Calculated properties

Q: What does r2SCAN+DMFT on the frontier bands at 600 K, paramagnetic give for CuNbO3F (space group P-1) (bands: r2scan, kelvin: 600)?
A: The paramagnetic DMFT energy gap in a low-energy model of the frontier bands is 3.6 eV and the screened local moment along a single axis in paramagnetic frontier-band DMFT is 1 μB.

Task: estimate the r2SCAN+DMFT on the frontier bands at 600 K, paramagnetic result for cubic perovskite BaMoO3 (space group Pm-3m) (bands: r2scan, kelvin: 600).
Answer: paramagnetic DMFT energy gap in a low-energy model of the frontier bands 0.0 eV